First-principles data

According to LAK on r2SCAN geometries, an In atom (neighbours O at 2.03, 2.07, 2.12, 2.19 and 2.27 Å; nearest metal Zn at 2.98 Å; 4.43 Å from the defect) at interstitial H (charge 0; as H on metal; nearest metals Zn at 1.6 Å, Ga at 3.5 Å, Ga at 4.1 Å, Ga at 4.2 Å and In at 4.4 Å) in low-density amorphous InGaZnO₄ (4.75 g/cm³) (remark: a learned potential made the glass; the isotropic part lacks core polarization; this form is never the stable one in HSE06) has an isotropic hyperfine constant A_iso of ¹¹⁵In of -76.9 MHz, a smallest-magnitude principal value of the ¹¹⁵In hyperfine tensor of -73.6 MHz, a ¹¹⁵In hyperfine coupling tensor principal component (intermediate in magnitude) of -78.0 MHz and a principal value of A(¹¹⁵In) with the largest magnitude of -78.9 MHz.